{"compound": "ferroelectric orthorhombic hafnium dioxide", "system": "La-H pair (La_{Hf}–H_{i}), charge -1, spin 1/2, about C1 symmetry, nucleus: O with 4 Hf at 2.13 to 2.23 Å and 1 H at 2.30 Å, 2.3 Å from the atom with the most spin", "method": "HSE06", "remark": "this charge is never the stable one; the electron may be partly the host's own", "a_iso(¹⁷O) [MHz]": -14.9, "¹⁷O dipolar hyperfine coupling T (A∥ = a_iso + 2T) [MHz]": -6.11, "oxygen-17 quadrupole coupling constant (QCC) [MHz]": -1.36, "η_EFG": 0.60, "spin density integrated over the atom's Voronoi cell [electrons]": 0.035, "s-orbital spin population in the atom's PAW sphere [electrons]": 0.002}
{"compound": "sapphire (aluminium oxide)", "system": "Rh interstitial, charge +2, spin 1/2, about Ci symmetry, nucleus: O with 4 Al at 1.90 to 2.10 Å and 1 Rh at 2.01 Å, 2.01 Å from the atom with the most spin, mean of 4 alike", "method": "r2SCAN on HSE06 geometries", "remark": "in a test radical the isotropic part was over 25% off the all-electron value", "a_iso(¹⁷O) [MHz]": -11.2, "¹⁷O dipolar hyperfine coupling T (A∥ = a_iso + 2T) [MHz]": -2.57}
{"compound": "HfSiO4", "space_group": "I41/amd", "system": "B on Si's site next to B on Si's site, charge -1, spin 1/2, about C1 symmetry, nucleus: O with 1 B at 1.63 Å and 2 Hf at 2.31 to 2.32 Å, with the most spin", "method": "HSE06", "remark": "this charge is never the stable one", "a_iso(¹⁷O) [MHz]": -54.4, "¹⁷O dipolar hyperfine coupling T (A∥ = a_iso + 2T) [MHz]": -127, "oxygen-17 quadrupole coupling constant (QCC) [MHz]": -13.2, "η_EFG": 0.45, "spin density integrated over the atom's Voronoi cell [electrons]": 0.850, "s-orbital spin population in the atom's PAW sphere [electrons]": 0.013}
{"compound": "monoclinic zirconium oxide", "system": "Tc dopant on a Zr site, charge 0, spin 3/2, about C1 symmetry, nucleus: O with 1 Tc at 1.97 Å and 2 Zr at 2.09 to 2.11 Å, 1.97 Å from the atom with the most spin", "method": "DD-PBE0 on HSE06 geometries", "a_iso(¹⁷O) [MHz]": -1.17, "¹⁷O dipolar hyperfine coupling T (A∥ = a_iso + 2T) [MHz]": 2.92, "oxygen-17 quadrupole coupling constant (QCC) [MHz]": -3.08, "spin density integrated over the atom's Voronoi cell [electrons]": 0.076}